the gas-phase reaction Al(OMe)3 + H2O → Al(OH)(OMe)2 + MeOH
functional: PBE0-D3(BJ)
transition-state imaginary wavenumber (magnitude): 1006 1/cm
length of the O-H bond being cleaved at the first-order saddle point: 1.203 angstrom
length of the Al-O bond being cleaved at the first-order saddle point: 1.835 angstrom
O-H distance of the forming bond at the TS: 1.242 angstrom
Al-O distance of the forming bond at the TS: 1.864 angstrom

gas-phase reaction MgCp2 + H2O → MgCp(OH) + CpH
functional: PBE0-D3(BJ)
transition-state imaginary wavenumber (magnitude): 635 1/cm
length of the O-H bond being cleaved at the first-order saddle point: 1.441 angstrom
length of the Mg-C bond being cleaved at the first-order saddle point: 3.169 angstrom
C-H distance of the forming bond at the TS: 1.255 angstrom
Mg-O distance of the forming bond at the TS: 1.898 angstrom